First-principles data

Calculations on Ruddlesden-Popper Sr2ZrO4 in I4/mmm with MS2 yield a calculated lowest direct bandgap of 3.671 eV.